formula; symmetry; case; theory; result; experiment
Mn3MoN4; C2/m, no. 12; -; r²SCAN; "density 6.84 g/cm³; energy above competing phases 10 meV/atom; cohesive energy 4.92 eV/atom; states at Fermi level 0.16 per eV per atom"; -
Y3Rh2Ge; Pnma, no. 62; -; r²SCAN; "density 6.65 g/cm³; energy above competing phases 127 meV/atom; cohesive energy 5.33 eV/atom; states at Fermi level 0.64 per eV per atom"; -
Cr4Ga17Ge4; I4/m, no. 87; -; r²SCAN; "density 6.46 g/cm³; cohesive energy 3.03 eV/atom; states at Fermi level 0.40 per eV per atom"; -
HfFe4Si2; Pnnm, no. 58; -; r²SCAN; "density 8.37 g/cm³; energy above competing phases 42 meV/atom; cohesive energy 5.28 eV/atom; states at Fermi level 0.42 per eV per atom"; -
BiScIrO6; P212121; -; r2SCAN+rVV10; "density 8.15 g/cm³; energy above competing phases 63 meV/atom; cohesive energy 5.26 eV/atom; states at Fermi level 0.07 per eV per atom"; -
NaMnMoO5; Cm; -; r2SCAN+U; "density 3.83 g/cm³; energy above competing phases 94 meV/atom"; -
ZrMnP2S; Pbcm, no. 57; NM calculation; r2SCAN+rVV10; "density 5.34 g/cm³; cohesive energy 4.66 eV/atom; states at Fermi level 0.519 per eV per atom"; -
Sr3LaWN5; P21/c; -; r²SCAN; "density 5.97 g/cm³; energy above competing phases 39 meV/atom; cohesive energy 5.34 eV/atom"; -
BiPtO4; C2, no. 5; -; r2SCAN+rVV10; "density 10.03 g/cm³; energy above competing phases 76 meV/atom; cohesive energy 4.27 eV/atom; states at Fermi level 0.22 per eV per atom"; -
Mg3Co3In4; Im-3m, no. 229; -; r²SCAN; "density 6.09 g/cm³; energy above competing phases 197 meV/atom; cohesive energy 2.78 eV/atom; states at Fermi level 0.54 per eV per atom"; -
Ag2Se; Pnma, no. 62; -; r2SCAN+rVV10; "density 8.48 g/cm³; cohesive energy 3.12 eV/atom; states at Fermi level 0.081 per eV per atom"; Ag2Se (P212121): density = 8 g/cm³, cohesive energy = 2.91 eV per atom (heats of formation)
YTh4CoPd14; C2/m, no. 12; -; r²SCAN; "density 11.84 g/cm³; energy above competing phases 40 meV/atom; cohesive energy 5.36 eV/atom; states at Fermi level 0.17 per eV per atom"; -